First-principles data

Within r²SCAN, V5Mn2Zn3 (Pmm2) (remark: the magnetic order is undecided) is found to have a total magnetic moment per atom of 0.04 Bohr magnetons per atom.

V4Pt5Ge5 (I-4) was studied in r²SCAN, where its formation energy from the elements equals -0.46 eV atom⁻¹.